Computed values

Formula & Space group & Theory & ⟨mh*⟩ (HSE06) [mₑ] \\
\hline
HfZr₂N₄ & Cmcm, orthorhombic & HSE06 with spin-orbit coupling where it matters, averaged at 300 K, over all directions & 0.82 \\